First-principles data

Crystal & Symmetry & Method & Result \\
\hline
HfRuGe & P-62m & r²SCAN & density of states at the Fermi level with spin-orbit coupling 0.36 per eV per atom \\
CsCl-type AuHo & - & r²SCAN & orbital-resolved DOS at EF for Ho 5d (eV⁻¹ per Ho atom) 0.57; orbital-resolved DOS at EF for Au 5d (eV⁻¹ per Au atom) 0.073 \\
monoclinic TbPmTl2Se4 & No. 10 & r²SCAN+rVV10 & mean Bader atomic volume of thallium 30.7 Å3; mean Bader atomic volume of promethium 19.2 Å3; mean Bader atomic volume of terbium 17.2 Å3; mean Bader atomic volume of selenium 34.1 Å3 \\
orthorhombic ZnRuNiY2 & No. 44 & r²SCAN & ruthenium electric field gradient (Vzz) -10.7 ×10²¹ V/m²; asymmetry parameter of the electric field gradient at Ru 0.49; absolute value of eQV_zz/h at the ruthenium nucleus 119 MHz; highest Ru NQR frequency 34.1 MHz; zinc electric field gradient (Vzz) 8.19 ×10²¹ V/m²; asymmetry parameter of the electric field gradient at Zn 0.46 \\
Y2Co2In2C & C2/m & r²SCAN & mean Bader atomic volume of yttrium 16.3 Å3; mean Bader atomic volume of cobalt 15.8 Å3; mean Bader atomic volume of indium 27.2 Å3; mean Bader atomic volume of carbon 14.1 Å3 \\
auerbakhite (MnTl2As2S5) & - & r²SCAN shifted to the HSE06 gap & na(589 nm) 3.02; refractive index n along [010] at λ = 589 nm 2.86; refractive index n in the crystallographic c direction at λ = 589 nm 2.83 \\
Ti5MnRu6 & Immm & r²SCAN & orbital-resolved DOS at EF for Ti 3d (eV⁻¹ per Ti atom) 0.37; orbital-resolved DOS at EF for Mn 3d (eV⁻¹ per Mn atom) 0.68; orbital-resolved DOS at EF for Ru 4d (eV⁻¹ per Ru atom) 0.42 \\
tetragonal Ag4Pd2Sr & No. 139 & r²SCAN & compression modulus 92 GPa \\
triclinic C11H9CeN2O7 & No. 2 & r²SCAN+rVV10 & magnetic moment per atom 0.03 μB per atom \\
monoclinic In4Ca & No. 12 & r²SCAN & nearest-neighbour In–In distance 2.82 Å; distance between the nearest calcium and indium atoms 3.34 Å \\
tetragonal Pd3Ni4Mo & No. 139 & r²SCAN & resistivity–mean free path product along the worst axis 14.6 ×10⁻¹⁶ Ω m² \\
triclinic C18H8BrCl2F3N4 & No. 2 & r²SCAN+rVV10 & distance between the nearest carbon and bromine atoms 1.89 Å \\